First-principles data

r2SCAN meta-GGA run on Pb3SSeTe (space group P21/m) finished: cell parameter a = 8.652 angstrom, unit-cell parameter b = 4.404 angstrom, c-axis length = 11.01 angstrom
N12 run on BaAu2 (space group I41/amd), (110) surface, 9.4 Å film finished: E_vac − E_F = 2.5 eV
r2SCAN meta-GGA run on zinc telluride (space group P6_422, #181), Ti dopant on a Zn site (Ti_Zn), substitution level 1/12 finished: ΔE_sub = 0.0 eV
DFT-LDA run on Ge2I6Sr (space group C2/m, #12), 2D form, 2-layer-thick film finished: conduction band minimum below the vacuum level = 4.1 eV
r2SCAN meta-GGA run on GaPt2Ti (space group Pmmn, #59), Ge dopant on a Ga site (Ge_Ga), substitution level 1/8 finished: ΔE_sub = 0.7 eV
OFR2 run on Ga2Ir2LaSr (space group P-3m1, #164) finished: D(E) averaged from about 0.2 eV below to about 0.2 eV above E_F = 0.669 states/eV per atom
HSE06 hybrid DFT run on Ca2H6LiTc (space group Fm-3m, #225), Fe dopant on a Tc site (Fe_Tc), substitution level 1/4 (remark: doubtful) finished: computed width of the largest electronic gap close to E_F = 1.641 eV
TPSS run on Pb6Se5Te (space group Pmmm, #47), neutral Pb vacancy (V_Pb) (site 4 of 4), 24-atom supercell, elemental reference states finished: ΔE_f = 2.3 eV
r2SCAN meta-GGA run on AuBa2N2(0 1 0) surface (space group C2/c, #15), d_slab = 8.5 Å finished: surface energy = 0.6 J m⁻²
PET-OMAD-S+D3(BJ) (machine-learned potential) run on Al2In4PAs5 (space group P1) finished: volume = 25 Å3/atom
HSE06 hybrid DFT run on Ca2InPd4Sb3 (space group P-4m2, #115), neutral Ca-on-Pd antisite defect (Ca_Pd) (site 2 of 3), 30-atom supercell, elemental reference states (remark: doubtful: it includes the strain energy of another functional's geometry) finished: ΔE_f = 0.7 eV
DFT (PBEsol) run on AsCoNb(0 1 0) surface (space group Pnma, #62), d_slab = 5.6 Å finished: surface energy = 2.4 J m⁻²
r2SCAN+rVV10 run on Fr2PdSe2 (space group Immm, #71), neutral interstitial Se (Se_i), 40-atom host supercell finished: computed width of the largest electronic gap close to E_F = 0.999 eV, computed electronic gap between occupied and empty levels = 0.999 eV
HSE06 hybrid DFT run on ScV2 (space group I4/mmm), (110) surface, 9.0 Å film (remark: doubtful: it includes the strain energy of another functional's geometry) finished: surface energy = 2.1 J m⁻²
HSE06 hybrid DFT run on CoO2Pd delafossite, Si dopant on a Co site (Si_Co), substitution level 1/7 finished: D(E) averaged from about 0.4 eV below to about 0.4 eV above E_F = 0.139 states/eV per atom
r2SCAN meta-GGA run on Mg2TiZr2(1 1 0) surface (space group I4/mmm, #139), d_slab = 6.4 Å finished: E_vac − E_F = 3.6 eV